formula, space group, system, functional, remark, result, experiment
HgIn, "R-3m, rhombohedral", -, PBE, -, "density of states within about 0.2 eV of the Fermi energy 0.441 states/eV per atom; mean Fermi velocity ⟨vF⟩ 11.89 10⁵ m/s; unscreened plasma energy averaged over polarisation directions 8.347 eV; Drude ħω_p (ab-plane component) 8.064 eV; free-carrier plasma energy in the c direction 8.887 eV; product of resistivity and electron mean free path, averaged over directions 9.410 10⁻¹⁶ Ω m²", -
CdSiSeTe2, -, "sheet, +0.5% uniaxial strain in its plane, at right angles to a shortest lattice vector", WC, doubtful, density of states within about 0.2 eV of the Fermi energy 0.370 states/eV per atom, -
TiSnTaSe6, -, "isolated sheet, on the lattice of TiSnTaS6", WC, -, density of states within about 0.2 eV of the Fermi energy 0.247 states/eV per atom, -
MnPd2Li, Fm-3m, -, MS2, -, density of states within about 0.2 eV of the Fermi energy 0.247 states/eV per atom; mean Fermi velocity ⟨vF⟩ 7.976 10⁵ m/s; spin polarization near EF -1.44 %; maximum local spin moment 3.984 Bohr magnetons, -
ordered NiGe0.5Si0.5, "Pmn21, orthorhombic", -, PBE, -, density of states within about 0.2 eV of the Fermi energy 0.286 states/eV per atom, -
TiSi2, "Fm-3m, cubic", -, LDA, -, density of states within about 0.2 eV of the Fermi energy 1.106 states/eV per atom; mean Fermi velocity ⟨vF⟩ 3.335 10⁵ m/s, -
ZrHfGeN, "R3m, rhombohedral", +3% uniaxial strain along [0001], r2SCAN, -, density of states within about 0.2 eV of the Fermi energy 0.368 states/eV per atom; mean Fermi velocity ⟨vF⟩ 6.767 10⁵ m/s, -
Ti2CN, P4/mmm, -, rev-vdW-DF2, -, density of states within about 0.2 eV of the Fermi energy 0.321 states/eV per atom; mean Fermi velocity ⟨vF⟩ 5.901 10⁵ m/s, -
Zr4GeAlC2, "P-6m2, hexagonal", -, LAK, -, density of states within about 0.2 eV of the Fermi energy 0.355 states/eV per atom, -
TaAgAl2, "I4/mmm, tetragonal", on the lattice of TaNiAl2, WC, -, density of states within about 0.2 eV of the Fermi energy 1.101 states/eV per atom; mean Fermi velocity ⟨vF⟩ 2.326 10⁵ m/s, -
Ru3Cu4Al3, "Pm, monoclinic", -, PBEsol, -, density of states within about 0.2 eV of the Fermi energy 0.495 states/eV per atom, -
gamma′-Fe4N, "Pm-3m, cubic", -, PBE, -, density of states within about 0.2 eV of the Fermi energy 0.893 states/eV per atom; spin polarization near EF -59.57 %; maximum local spin moment 3.022 Bohr magnetons, "ordered moment = 2 μB (perovskite type, for Fe, Fe(f) site)"
Mg7Ti, P-6m2, -0.75% biaxial strain in the (0001) plane, AM05, -, density of states within about 0.2 eV of the Fermi energy 0.676 states/eV per atom; spin polarization near EF 6.89 %; maximum local spin moment 1.203 Bohr magnetons, -
Au2Cu, P63/mmc, -, WC, -, density of states within about 0.2 eV of the Fermi energy 0.291 states/eV per atom, -
In2O, Pn-3m, -, LDA, -, density of states within about 0.2 eV of the Fermi energy 0.531 states/eV per atom, -
SbTe3, "R3m, rhombohedral", -, PBEsol+SOC, -, density of states within about 0.2 eV of the Fermi energy 0.587 states/eV per atom; mean Fermi velocity ⟨vF⟩ 7.028 10⁵ m/s, -
CuAl, "Pm-3m, cubic", -, PBE, -, density of states within about 0.2 eV of the Fermi energy 0.349 states/eV per atom; second-order elastic constant C11 103.8 GPa; second-order elastic constant C12 120.6 GPa; second-order elastic constant C44 42.79 GPa, -
FeCoNi, "P3m1, trigonal", "+2% uniaxial strain along [0001], other dimensions held", LDA, -, density of states within about 0.2 eV of the Fermi energy 1.394 states/eV per atom; mean Fermi velocity ⟨vF⟩ 2.380 10⁵ m/s; spin polarization near EF -43.01 %; maximum local spin moment 2.137 Bohr magnetons, -
Ag3Co3Sn2, "R-3m, rhombohedral", -, PBE, -, density of states within about 0.2 eV of the Fermi energy 0.759 states/eV per atom; spin polarization near EF -54.56 %; maximum local spin moment 1.672 Bohr magnetons, -
MnPtNi2, "Pmm2, orthorhombic", -0.8% biaxial strain in the (010) plane, PBE, -, density of states within about 0.2 eV of the Fermi energy 0.881 states/eV per atom; spin polarization near EF 2.90 %; maximum local spin moment 3.404 Bohr magnetons; elastic strain energy 1.218 meV/atom; average of the two in-plane principal stresses (tension taken as positive) -2.042 GPa, -
CoPt2Si6, "P-3m1, trigonal", -, revPBE, -, density of states within about 0.2 eV of the Fermi energy 0.177 states/eV per atom, -
CsCl-type MgSc, -, -1.6% uniaxial strain along [110], MS2, -, density of states within about 0.2 eV of the Fermi energy 1.053 states/eV per atom; mean Fermi velocity ⟨vF⟩ 3.602 10⁵ m/s, -
Ru4N3, I4/mmm, on the lattice of Nb4N3, PBEsol, -, density of states within about 0.2 eV of the Fermi energy 1.349 states/eV per atom; spin polarization near EF -8.35 %; maximum local spin moment 0.288 Bohr magnetons, -
Ti2VC3, I4/mmm, -, SCAN, -, density of states within about 0.2 eV of the Fermi energy 0.323 states/eV per atom, -